Computed values

[r²SCAN] GeNi2Pd2Ru4Si7 (Cm, no. 8): formation energy = -0.53 eV atom⁻¹
[HSE06] MgPtCu4 intermetallic (F-43m, no. 216): electronic DOS in a window of about ±0.4 eV centered on the Fermi energy = 0.272 states/eV per atom
[PBEsol] gallium aluminum antimonide (GaAlSb2) (Pmm2, no. 25): calculated widest gap in the density of states around EF = 0.549 eV, calculated E_LUMO − E_HOMO = 0.549 eV
[PBEsol] Sr2CaZn3Sn4 intermetallic (P-4m2, no. 115), neutral Zn(Sn) (site 2 of 3), 30-atom host supercell, chemical potentials taken from the elemental phases: E_form = 0.38 eV
[r²SCAN] Co4Ni (I4/m), (110) surface, 11.6 Å film: calculated band gap Eg = 0.00 eV
[r²SCAN] CMn3Si (I4/mcm, no. 140): electronic DOS in a window of about ±0.4 eV centered on the Fermi energy = 0.465 states/eV per atom, degree of spin polarisation around EF = -24.22 %, highest spin moment of any atom = 3.213 Bohr magnetons
[optB88-vdW] NaSbSeS (P2/m): onset energy of strong light absorption (abs. coeff. 10/μm) = 1.940 eV, R(589 nm) = 44.19 %, refractive index at a wavelength of 589 nm = 4.828, extinction coefficient at 589 nm = 0.796, refractive index at a wavelength of 193 nm = 0.819, extinction coefficient at 193 nm = 1.210
[r²SCAN] LaY2ScIn4 intermetallic (R-3m, no. 166), neutral V(Sc), 32-atom host supercell: average displacement of first-nearest-neighbor atoms away from the defect site = -0.047 angstrom, maximum atomic displacement in the host lattice = 0.086 angstrom